Compound	System	Theory	Remark	Excess stress per surface in the direction of the 4.94 Å cell edge (positive values tensile) [N/m]	Half the slab's total excess 2D stress perpendicular to the 4.94 Å lattice vector (tensile positive) [N/m]	Magnitude of the excess stress σxy per face (x along the 4.94 Å cell edge) [N/m]
Pca2_1 HfO2 (001) slab in vacuum (6 cation layers)	polar direction c, strained -1.5% along both in-plane directions, no surface passivation, sides designated by the polarization of the bulk-truncated slab	r2SCAN+rVV10	not checked against measurements; the film left that phase as it relaxed, and what it became depends on the search	1.49	8.37	5.68